Simulation summary

r²SCAN+rVV10 run on NiAl(110)/CaPtO₃(010) interface (remark: this method failed a lab check: work of separation) finished: work of separation = 1.70 J/m²
r²SCAN+rVV10 run on Tm₂O₃(110)/InP(110) interface finished: work of separation = 0.751 J/m², shortest distance across = 2.18 Å, interface dipole = -1.62 eV
r²SCAN+rVV10 run on CaMg₂Sb₂(0001)/SiC₂N₄(111) interface finished: shortest distance across = 2.13 Å
r²SCAN+rVV10 run on Im-3m Nb(110) on F-43m BeS(110) (remark: this method failed a lab check: work of separation) finished: work of separation = 1.72 J/m²
r²SCAN+rVV10 run on Ir(111) on LiNbO3(11−20) (lithium niobate structure) (remark: this method failed a lab check: a work of adhesion's change between two substrates) finished: work of separation = 1.34 J/m², work of adhesion (at most twice the metal's surface energy) = 1.34 J/m², contact angle = 123 degrees
r²SCAN+rVV10 run on InSb(110)/BaO(100) interface finished: work of separation = 0.497 J/m², shortest distance across = 2.14 Å, interface dipole = 2.39 eV
HSE06 with r²SCAN's spin-orbit shift run on bilayer with PbBi₂Te₄ on top of MoS₂ finished: computed lower sheet's gap = 2.07 eV
r²SCAN+rVV10 with HSE06 band edges run on Al(100)/Sb₂S₃(100) Schottky contact (remark: this method failed a lab check: a barrier's change between two metals on one substrate) finished: electron barrier = 0.448 eV, hole barrier = 1.34 eV
r²SCAN+rVV10 with HSE06 band edges run on Bi₂Te₃(0001)/KInTe₂(100) heterostructure finished: valence offset (film less substrate) = 0.414 eV, conduction offset (film less substrate) = -0.934 eV
r²SCAN+rVV10 with HSE06 band edges run on BaTe(100)/Bi₂SiO₅(100) heterostructure finished: valence offset (film less substrate) = 2.45 eV, conduction offset (film less substrate) = 0.753 eV
HSE06 + SOC run on junction between AlN and Ga₀.₅Al₀.₅N, strained to AlN (101̄0) (remark: this method failed a lab check: barrier for holes) finished: hole barrier from the first layer into the second = -0.458 eV
r²SCAN+rVV10 with HSE06 band edges run on F-43m GaN(111)A on P-3m1 SrMg2N2(0001), fit 2 finished: valence offset (film less substrate) = 0.188 eV, conduction offset (film less substrate) = 0.246 eV
r²SCAN+rVV10 run on Nb(110) on HfN(110) (rock salt structure) finished: work of separation = 3.80 J/m², work of adhesion (at most twice the metal's surface energy) = 3.80 J/m², contact angle = 57.7 degrees, spacing = 1.99 Å
r²SCAN+rVV10 run on Fm-3m PbSe(110) on R-3m RbHoS2(10-14) finished: work of separation = 0.472 J/m², shortest distance across = 2.93 Å, interface dipole = 0.689 eV
r²SCAN+rVV10 with HSE06 band edges run on V₂MoO₈(010)/InP(111)B heterostructure finished: valence offset (film less substrate) = -1.56 eV, conduction offset (film less substrate) = -0.999 eV
r²SCAN+rVV10 run on Ni(111) on ZnGa2O4(001) (spinel structure) (remark: this method failed a lab check: a work of adhesion's change between two substrates) finished: work of separation = 1.50 J/m², work of adhesion (at most twice the metal's surface energy) = 1.50 J/m², contact angle = 113 degrees
r²SCAN+rVV10 run on TiAl₃(101)/CaSO₄(001) interface finished: shortest distance across = 1.94 Å, interface dipole = 1.22 eV
r²SCAN+rVV10 run on K₂SiF₆(110)/BaF₂(110) interface, lattice match 2 finished: work of separation = 0.353 J/m², shortest distance across = 2.59 Å, interface dipole = 1.02 eV
r²SCAN+rVV10 run on CuAl(001)/RbLaS₂(0001) interface, lattice match 2 finished: shortest distance across = 3.20 Å, interface dipole = 2.01 eV
r²SCAN+rVV10 run on Co(0001) on HfO2(101) (tetragonal zirconia structure) finished: spacing = 1.61 Å
r²SCAN+rVV10 with HSE06 band edges run on NiSi₂(110)/RbI(110) Schottky contact, lattice match 3 (remark: this method failed a lab check: a barrier's change between two metals on one substrate) finished: electron barrier = 1.86 eV, hole barrier = 2.75 eV
r²SCAN+rVV10 run on TiS₂(0001)/monoclinic Ga₂O₃(100) interface finished: work of separation = 0.400 J/m², shortest distance across = 3.00 Å, interface dipole = -0.163 eV
r²SCAN+rVV10 with HSE06 band edges run on I4/mmm ZrH2(101) on P63mc CdSe(10-10) (remark: this method failed a lab check: a barrier's change between two metals on one substrate) finished: electron barrier = -0.0139 eV, hole barrier = 1.47 eV
r²SCAN+rVV10 run on AlN(112̄0)/SeO₂(100) interface finished: work of separation = 1.04 J/m², shortest distance across = 1.81 Å, interface dipole = -0.550 eV